DFT results

cubic Rh in Fm-3m, H interstitial at the (111) CTB | r2SCAN (remark: not checked against measurements) | E_seg at the most favorable fault site, negative for attraction to the fault 0.005 eV
Si22C22O33H66 model of organosilicate glass (SiCOH) with a methyl-to-silicon ratio of 1, one He atom, at the bottleneck in one periodic cell, closest contact 2.29 Å between He of the gas and H of the glass, opening centred 1.64 Å from the nearest atom of the undisturbed structure | PBE0-D3(BJ) on r²SCAN+rVV10 geometries (remark: not checked against measurements; the glass is a bond-switching model; the top is approximate, as no saddle converged) | Ea for permeation (highest transition state on the easiest route through the glass vs. the free gas) 0.07 eV | percolation barrier for diffusion through the glass, measured from the deepest site 0.12 eV
amorphous indium-gallium oxide (1:1 In:Ga), In atom (neighbours O at 2.10, 2.16, 2.20, 2.22 and 2.57 Å; H at 1.91 Å; nearest metal In at 3.22 Å; 1.91 Å from the defect) at an O vacancy holding one H (charge +1; as H on metal; the missing O was bonded to 4 In; nearest metals In at 2.2 Å, In at 2.3 Å, In at 2.4 Å, In at 2.5 Å and In at 3.7 Å) | r²SCAN ΔSCF (remark: not checked against measurements; a learned potential made the glass; without the cell's charged background, about 0.2 eV higher per unit of positive charge) | In 3d BE shift vs. mean In BE of the defect-free film 0.06 eV
single Al impurity atom in densified SiO2 glass, charge: 0, configurational average over supercells | r2SCAN (remark: not checked against measurements; the glass is a bond-switching model) | migration barrier over 10 Å from the lowest-energy site 2.93 eV
intermediate in the gas-phase reaction Rh(CH2CHCH2)(CO)2 + SiH4 → Rh(SiH3)(CO)2 + CH3CHCH2, spin singlet, Rh-C retained and Rh-Si formed, other reacting bonds absent | ωB97M-V//ωB97X-D3(BJ) (remark: not checked against measurements) | enthalpy change from the free reactants at 298 K -18.3 kJ mol⁻¹
silanol-terminated SiO2(101) in the α-cristobalite structure, αOH = 4.9 OH/nm² (single silanols only), reaction La-O-H* + HfCl4 → La-O-HfCl3* + HCl (next cycle's ligand exchange; following O-H* + LaCp3 → O-La(C5H5)2* + CpH and then O-La(C5H5)2* + H2O → O-La(C5H5)(OH)* + CpH and then O-La(C5H5)(OH)* + H2O → O-La(OH)2* + CpH; the grafted La is bonded to two O and two OH of the surface), 1.63 nm² supercell | r²SCAN+rVV10 (remark: other bonds change too; the reference surface relaxed to a lower form) | QTAIM (Bader) charge of the reacting O atom at the transition state -1.23 e | QTAIM (Bader) charge of the reacting H atom at the transition state 0.41 e | QTAIM (Bader) charge of the reacting Hf atom at the transition state 2.44 e | QTAIM (Bader) charge of the reacting Cl atom at the transition state -0.41 e
a-HfO2 with a surface OH coverage of 6.7 per nm², H2O adsorbed on a full inhibitor layer of (dimethylamino)trimethylsilane (bound by SiMe3(NMe2) + H* → SiC3H9* + C2H7N; 2.5 per nm²), surface cell area 1.19 nm² | optB88-vdW//r²SCAN+rVV10 (remark: r2SCAN+rVV10 missed its lab check on layers' densities and losses; one patch of a glass that a learned potential made) | molecular adsorption energy (negative if bound) -0.95 eV
otherwise clean Ge(001)-(2×1) with all first-layer atoms being Si, reaction H* + H* → H2(g) (recombinative desorption) at neighbouring atoms of two dimers in one row (Si-H and Si-H), 2.56 nm² supercell | RPBE//r²SCAN+rVV10 (remark: not checked against measurements; a bare dimer is flat rather than buckled in some state; a state with two lone dangling bonds may have a lower, spin-polarized form) | ΔE_rxn (separated products) 1.31 eV | energy change of reaction up to the adsorbed products 1.80 eV
fragmentation of surface-bound SiIN(C(CH3)(NCH(CH3)2))(CH(CH3)2) into surface-bound SiN(C(CH3)(NCH(CH3)2))(CH(CH3)2) and one I adatom on silicon-terminated CoSi2(111) | rev-vdW-DF2 (remark: not checked against measurements) | reaction energy with each species adsorbed separately -0.59 eV
Si(111), with one F on each top Si atom, etch step (*Si)3SiF + NH3(g) → (*Si)3Si(NH2) + HF(g) (NH3 replacing F), 1.15 nm² cell | transition-state theory on RPBE//r²SCAN+rVV10 (remark: r2SCAN+rVV10 missed its lab check on barriers; the products lie above the transition state) | common logarithm of the rate in s⁻¹ per empty site for crossing the barrier from the gas at 1 Torr and 25 °C -11.4 | common logarithm of the rate in s⁻¹ per empty site for crossing the barrier from the gas at 1 Torr and 250 °C -5.9 | common logarithm of the rate in s⁻¹ per empty site for crossing the barrier from the gas at 1 Torr and 600 °C -2.9
monoclinic HfO2(010) sandwiched between TiN(001) electrodes, O atom (bonded to 4 Hf at 2.18 to 2.65 Å; 2.1 Å from the defect's centre; 3.8 Å into the monoclinic HfO2(010) from the electrode's outer plane) at interstitial H (1.7 Å into the monoclinic HfO2(010) from the electrode's outer plane) in a stack | r²SCAN ΔSCF (remark: atoms' shifts narrowly missed their lab check; one small model of the interface; the stack has a lower, rebuilt form; includes a wider rearrangement of the stack; atoms move off their sites) | EB(O 1s, with defect) − EB(O 1s, same atom without defect) -0.93 eV
an isolated pair of neutral Ni and Ta atoms, lowest electronic state found, positive if the Ta end is positive | scalar-relativistic r²SCAN | dipole at 0.35 Å internuclear separation -0.09 D | dipole at 0.4 Å internuclear separation 0.52 D | dipole at 0.45 Å internuclear separation 0.65 D | dipole at 0.5 Å internuclear separation 0.60 D | dipole at 0.6 Å internuclear separation 4.43 D | dipole at 0.7 Å internuclear separation 3.48 D
Mo_4 on clean TaC(100), most stable configuration found, no reaction with the surface | RPBE (remark: the same calculation in r2SCAN+rVV10 missed its lab check) | binding energy per atom relative to isolated adatoms (positive = bound) 1.61 eV | reaction energy for cluster(N) → cluster(N−1) + isolated adatom, all adsorbed 2.87 eV | E_form per atom (vs. bulk metal) 1.24 eV | cohesive energy per atom of the adsorbed cluster, including its bonding to the surface, vs. free atoms (positive = bound) 4.41 eV | ΔE of fission into supported clusters of size 2 and 2 2.51 eV
MoCp(CO)(NO) adsorbed on Mo(110) precovered with 11.4 O per nm², supercell area of 1.75 nm² | RPBE//rev-vdW-DF2 (remark: the same calculation in rev-vdW-DF2 missed its lab check on clean surfaces; the layer rearranges into a higher form than its reference, and a lower one may exist; the layer has a lower arrangement that the search missed) | E_f [Mo(s)/CH4(g)/H2O(g)/NH3(g)/H2(g) references] 9.37 eV | ΔΔE_ads vs. clean surface (positive = weaker binding) 1.83 eV
Σ75 (7-51)[11-2] symmetric tilt grain boundary in fcc Ag | PBEsol (remark: not checked against measurements; a lower structure may exist) | separation work 1.95 J m-2
Ge in place of one Si atom 0.5 Å below the Si-terminated tetragonal WSi2(112) surface | rev-vdW-DF2 (remark: this method missed its lab check on pure metals) | Ge-for-Si substitution energy vs. solid germanium and silicon 0.05 eV | segregation energy ΔE_seg referenced to a like site 4.4 Å beneath the surface (negative values favour this site) -0.61 eV
hydroxyl-covered (0001) face of alpha-Al2O3 bearing 15.3 bridged OH groups per square nanometre, Ga atom (bonded to C, and to O of the surface) of intact adsorbed GaMe, θ = 0.73 nm⁻² | r²SCAN ΔSCF on r²SCAN+rVV10 geometries (remark: its lab check passed, but had no case like this; its calibration, in a metal, may not carry over) | Ga 2p3/2 core ionization energy (relative to the vacuum level of the surface with no adsorbate, calibrated using one experimental peak) 1121.57 eV
4H-SiC in P6_3mc, Ni_i diffusion, path: the lowest for long-range travel within one plane, charge 0 | r2SCAN (remark: it may have changed its form; not checked against measurements) | hopping barrier for (001) biaxial strain of +2% 1.615 eV
Ga-doped wurtzite Al0.67Sc0.33N with Ga on 16.7% of cation sites, (0001) thin film, +3% epitaxial strain, one Al24Sc16Ga8N48 SQS supercell, lowest unconstrained path found for ferroelectric switching of 48 f.u. | HSE06 on r²SCAN+rVV10 geometries | computed band-gap energy (at the transition state) 3.4 eV
gas-phase ion-pair formation e⁻ + ZnEt(OH) → ZnEt⁺ + OH⁻ + e⁻ | B2GP-PLYP-D3(BJ)//ωB97X-D3(BJ) (remark: not checked against measurements) | thermochemical threshold at 0 K 9.50 eV
adsorbed N2H4 on clean NiAl(110), associative (non-dissociative) adsorption at 1.08 nm⁻² | RPBE (remark: the same calculation in r2SCAN+rVV10 missed its lab check) | adsorption energy (negative if bound) -0.58 eV
solute C atom at the [1-10] symmetric tilt CSL boundary Σ27(115) in fcc Cu, solute at its minimum-energy site, area per solute 1.00 nm² | r2SCAN | shortest C–Cu interatomic distance involving the solute 1.96 Å | QTAIM charge of the C solute -1.03 e | volume of the Voronoi polyhedron around the C solute 7.2 Å^3
neutral Ni atom interacting with a neutral Ru atom in vacuum, head-on approach along the lowest potential curve found, at the stated c.m. energy | scalar-relativistic MP2 (remark: not checked against measurements; far from CCSD(T), as second order isn't enough) | classical turning point at 1 eV 1.602 Å | classical turning point at 3 eV 1.530 Å | classical turning point at 10 eV 1.404 Å
reaction cyclo[CH2CH2CHCHCH]* → CpH* + H* on Ru/Si-terminated CsCl-type RuSi(110) | r²SCAN+rVV10//rev-vdW-DF2 (remark: the same calculation in rev-vdW-DF2 missed its lab check) | forward activation barrier from the adsorbed reactant 0.74 eV